Calculated properties

crystal & system & theory & remark & trap energy E$_{T}$ − E$_{V}$ for the +1/0 transition, with respect to the Si$_{0.75}$Ge$_{0.25}$ valence band [eV] \\
\hline
germanium vacancy close to the interface between SiO$_{2}$ and Si$_{0.75}$Ge$_{0.25}$(110) strained to the Si lattice constant & depth in Si$_{0.75}$Ge$_{0.25}$ = 2.9 Å relative to interface 1, first-shell neighbours 1×Ge, 3×Si & r2SCAN meta-GGA & one site in one model; one charge is only metastable; a nearby site is lower; a lower state of another sort isn't counted; not converged with the cell's size; the same calculation in HSE06 missed its lab check & -0.27 \\